Computed values

* α-cristobalite SiO2(101) with 4.9 Q³ silanols/nm², N atom (in C6H18N3O3Zr; bonded to 2 C and Zr; one of 3 alike) of the adsorbed product of the step O-Zr(NMe2)3* + O3 → O-Zr(NMe2)2(NMeCH2-OOOH)* (earlier: Zr(NMe2)4 binds at O-H and loses NMe2 as HNMe2), adsorbed at a surface density of 0.61 × 10¹⁴ per cm²: HSE06 ΔSCF on r2SCAN+rVV10 geometries (remark: its lab check passed, but had no case like this; the product may have lower forms) N 1s binding energy (referenced to the vacuum level of the adsorbate-free surface, calibrated to one measured line) 403.38 eV